Computed values

Crystal	Space group	Case	Theory	Result
tetragonal ZrTiSi₂O₈	I4̄m2	-	DFT-HSE06	volume 10 Å³ per atom
trigonal PtCu₂	P3̄m1	(101̄0) surface plane, 11.6 Å film	DFT-r2SCAN	calculated band gap 0.0 eV
Pd3AuSn2Sb6	R-3	Ag substituting for Pd, 1 in 6	DFT-r2SCAN	density of states within about 0.4 eV of the Fermi level 0.425 states/eV per atom
rhombohedral Rb₃K₂AuBi₂	R3̄m	-	M06-SX	calculated widest gap near the Fermi level 0.724 eV; calculated gap between filled and empty levels 0.724 eV